Computed values

zinc blende SiGe, Ni_Si, an ordered alloy, charge -2, spin 1, about C3v symmetry, nucleus: Ge with 1 Ni at 2.33 Å and 3 Si at 2.37 Å, 2.33 Å from the atom with the most spin | DFT-HSE06 (remark: rough, as it's sensitive to the k-mesh; the isotropic part lacks core polarization) | isotropic ⁷³Ge hyperfine constant: 6.36 MHz | uniaxial part (A∥ − A_iso)/2 of the Ge-73 hyperfine tensor: 0.01 MHz
amorphous In-Zn oxide (In:Zn = 1:3), O atom (neighbours Zn at 1.95 Å (which has 4 O), Zn at 2.12 Å (4 O), In at 2.19 Å (5 O), In at 2.35 Å (6 O); 2.2 Å from the defect) at an O vacancy (charge +2; the missing O was bonded to 1 In and 4 Zn; nearest metals Zn at 2.0 Å, Zn at 2.1 Å, Zn at 2.3 Å, In at 2.4 Å and Zn at 3.0 Å), 1 eV broadening, energy scale calibrated to ZnO's measured peak | r2SCAN with a full core hole (remark: not checked against measurements; a learned potential made the glass; includes a lasting rearrangement of the glass) | O K-edge XAS peak cross-section (1st of 2 peaks): 1.16 Mb | peak absorption cross section at the oxygen K edge (2nd peak out of 2): 0.82 Mb
interstitial H in amorphous In2O3 (in cells of 150 atoms), 150-atom sample no. 4, Fermi level at the conduction band minimum, against ½H2 | DFT-r2SCAN (remark: a learned potential made the glass; not checked against measurements) | site-minimum formation energy, charge +1: -1.76 eV | most-stable-site formation energy (charge -1, only hydridic H counted at -1): 1.48 eV
NbN (space group P-6m2), vacancy-mediated migration of Ga, on N's site, paired with a vacancy of N, rich limits set by the pure elements or spontaneous vacancies, ignoring other compounds | optB86b-vdW on r2SCAN geometries (remark: the same calculation in r2SCAN missed its lab check; diffusion in real samples may be far faster) | activation energy of diffusion with equilibrium vacancies, Nb-rich: 4.64 eV | activation energy of diffusion with equilibrium vacancies, N-rich: 7.31 eV
(101)-oriented alpha-cristobalite SiO2 with 4.9 Q3 Si-OH surface sites per nm², loss peak (mostly the bend of OH bonded to Hf and Si) in the infrared difference spectrum (after less before, reacting groups only, field normal to the surface, 20 cm-1 line width) of the step O-HfCl3* + H2Se → O-HfCl2(SeH)* + HCl (earlier: HfCl4 binds at O-H and loses Cl as HCl), 1.6 nm² cell | r2SCAN+rVV10 (remark: not checked against measurements; the product may have lower forms) | per-cell reduction in infrared intensity IIR, from peak height as a single-line equivalent: 72 km/mol
orthorhombic Sb2Se3 (space group Pnma), Au on Sb's site, on the 4c site with 6 Se neighbours at a mean 2.95 Å | DD-RSH-CAM | minimum stable charge q_min: -2 e
3C-SiC, Au_i | DFT-HSE06 (remark: a lower state may be missing; the guest may have taken a host atom's site; this method missed its lab check on levels) | luminescence band width at 300 K for capture of an electron by the defect with charge +2: 0.37 eV
zinc blende GaP (space group F-43m), Mn_Ga, charge 0, spin 2, about C3v symmetry, nucleus: Ga with 4 P at 2.33 to 2.36 Å, 3.9 Å from the atom with the most spin, mean of 6 alike | r2SCAN on HSE06 geometries (remark: the isotropic part lacks core polarization; in a test radical the isotropic part was over 25% off the all-electron value) | Fermi contact term for ⁶⁹Ga: 18.9 MHz | b(⁶⁹Ga) (axial hf term, A∥ = a + 2b): 1.03 MHz
interstitial In near the interface of amorphous HfO2 on amorphous InGaZn4O7, 6.0 Å into the amorphous HfO2 from interface 1, bonded to 6 O at charge +3, bonded to 1 Hf + 3 O at charge +1 | TASK (remark: one site in one model; one charge is only metastable; the same calculation in HSE06 missed its lab check) | (+3/+1) charge transition level above the VBM of amorphous InGaZn4O7: 3.06 eV
the reaction Ti(CH3)Cl3* → TiCl3* + CH3* on Al-terminated Al3Ti(110) precovered with 5.7 C2H5 per nm², 1.4 nm² cell | r2SCAN+rVV10//rev-vdW-DF2 (remark: the same calculation in rev-vdW-DF2 missed its lab check on clean surfaces' barriers; the program warned about an electronic state; the layer rearranges into a higher form than its reference, and a lower one may exist; a lower path may have been missed; only an estimate, as no saddle converged) | transition-state level on the energy profile, with the gas-phase reactant as zero: 1.35 eV
Cu2O (space group Pn-3m), N on O's site next to interstitial H, charge 0, Cs symmetry, local vibrational mode: the highest of 5, mainly a stretch of N-H | DFT-r2SCAN (remark: the structure may be metastable in r2SCAN; the neighbours' giving way would lower it by roughly 2%) | v = 0 → 1 transition wavenumber in this mode's one-dimensional anharmonic potential: 2734 cm⁻¹ | anharmonic first-overtone frequency: 5193 cm⁻¹ | anharmonic v = 0 → 1 transition wavenumber on deuteration (H → D): 2048 cm⁻¹ | anharmonic isotopic frequency ratio ν_H/νD: 1.335 | relative anharmonic shift from the harmonic wavenumber: -8.3 %
HfZrO4 (space group P-1), Rh on Hf's site, an ordered alloy | DFT-HSE06 | luminescence band width at 300 K for capture of an electron by the defect with charge 0: 0.61 eV
wurtzite AlN with Ca on 16.7% of the cation sites and Ti on 16.7% of the cation sites, (0001) film at +2% biaxial strain, one quasi-random Al32Ca8Ti8N48 cell, uniform polarization reversal through the layered hexagonal structure | DFT-PBEsol (remark: not checked against measurements) | ferroelectric switching energy barrier: 173.1 meV per formula unit | ΔE between final and initial polarization states, E_final − E_initial, with dopants kept on their original sites: -5.5 meV per formula unit | Ps = ΔP/2 along the c axis: 106.6 μC/cm²
isolated h-BN monolayer, recoil ejection of B from the surface, kick 50° from the outward normal at a random open azimuth to the B atom, which has 3 B-N bonds to the surface and is outermost, 4.06 nm² cell at 0 K | RPBE on r2SCAN geometries (remark: not checked against measurements) | unrelaxed removal energy of neutral B (all atoms fixed): 15.95 eV
regular As-As bond near the Al2O3/As-terminated In0.5Ga0.5As(001) interface, 1.2 Å into the In0.5Ga0.5As from interface 2, the lower As-terminated (001) face of In0.5Ga0.5As against Al2O3, total charge 0, reaction: among the atoms of As-As + HF, a step that breaks As-H, As-As and Al-F and forms As-As, As-H, Al-O, Al-F, O-Al and Al-F | DFT-r2SCAN (remark: one path at one site in one model; a more direct path may be much lower; only H's modes are counted, with one too many at the saddle; not checked against measurements) | zero-point energy of the transition state minus that of the reactant state, with hydrogen: 0.066 eV | ΔZPE of the forward barrier for D: 0.046 eV | ΔE_ZPE,rev (H): 0.061 eV | zero-point energy correction to the reverse barrier for deuterium: 0.043 eV | ZPE correction to the reaction energy (H): 0.005 eV | zero-point vibrational energy (ZPVE) correction to the energy of reaction, deuterium case: 0.003 eV
amorphous In-Zn oxide (In:Zn = 5:1), O atom (bonded to 3 In and 1 Zn; 3.26 Å from the defect) at an O vacancy (charge 0; the missing O was bonded to 2 In and 2 Zn; nearest metals In at 1.6 Å, Zn at 1.9 Å, In at 2.2 Å, Zn at 2.7 Å and In at 3.8 Å) | DFT-r2SCAN (remark: not checked against measurements; a learned potential made the glass; it may ionize in a larger cell; with the core hole its sign may differ) | ΔEB(O 1s, initial state) with respect to the pristine-film O average: 0.19 eV | initial-state O 1s core-level binding energy shift relative to the same atom in the defect-free structure: 0.04 eV